The (010) facet of Ti₃Ru₃Ni₂Al₂ [Amm2, orthorhombic] (6.2-Å-thick slab) was studied in HSE06 hybrid DFT (remark: doubtful: it includes the strain energy of another functional's geometry), where its surface formation energy equals 2.43 J/m². Within HISS, the (100) facet of Cs₂NiBr₅ [I4mm, tetragonal] (7.5-Å-thick slab) (remark: doubtful: it includes the strain energy of another functional's geometry) is found to have a surface formation energy of 0.10 J/m². The (110) facet of TmHg [Pm-3m, cubic] (5.2-Å-thick slab) was studied in SevenNet-0 (machine-learned potential), where its surface formation energy equals 0.72 J/m². The (100) facet of Ir₈Cu [I4/mmm, tetragonal] (8.1-Å-thick slab) was studied in PET-MAD-S 1.6 (machine-learned potential), where its surface formation energy equals 2.86 J/m². Within vdW-DF3-opt2, the (010) surface of ScNiP [Pnma] (7.4 Å film) (remark: doubtful: it includes the strain energy of another functional's geometry) is found to have a surface formation energy of 2.20 J/m². The (100) facet of ScAlGe [C2/m, monoclinic] (4.1-Å-thick slab) was studied in HSE12+SOC (remark: doubtful: it includes the strain energy of another functional's geometry), where its surface formation energy equals 1.11 J/m². The (001) surface of CoGeTe [Pbca] (16.5 Å film) was studied in r2SCAN meta-GGA, where its surface formation energy equals 0.76 J/m². The (110) facet of Li₄UO₅ [I4/m, tetragonal] (9.5-Å-thick slab) was studied in PBEsol+SOC, where its surface formation energy equals 0.54 J/m².